- Cs2AmTe3O12 (R-3m): r2SCAN field gradient Vzz (Cs) -2.32 ×10²¹ V/m², field gradient's asymmetry (Cs) 0.00, quadrupole coupling size (Cs) 0.193 MHz, highest NQR line (Cs) 0.041 MHz, field gradient Vzz (Te) -18.2 ×10²¹ V/m², field gradient's asymmetry (Te) 0.30
- Ce2AgO2S2 (P-3m1): r2SCAN field gradient Vzz (Ag) -20.1 ×10²¹ V/m², field gradient's asymmetry (Ag) 0.00, field gradient Vzz (O) -1.27 ×10²¹ V/m², field gradient's asymmetry (O) 0.00, quadrupole coupling size (O) 0.787 MHz, highest NQR line (O) 0.236 MHz
- Ag5Mg3F12 (P-62m): r2SCAN field gradient Vzz (Mg) 0.93 ×10²¹ V/m², field gradient's asymmetry (Mg) 0.26, quadrupole coupling size (Mg) 4.47 MHz, highest NQR line (Mg) 1.32 MHz
- RbTaCl6 (R-3m): r2SCAN+rVV10 field gradient Vzz (Rb) -0.64 ×10²¹ V/m², field gradient's asymmetry (Rb) 0.00, quadrupole coupling size (Rb) 2.06 MHz, highest NQR line (Rb) 1.03 MHz, field gradient Vzz (Ta) 0.69 ×10²¹ V/m², field gradient's asymmetry (Ta) 0.00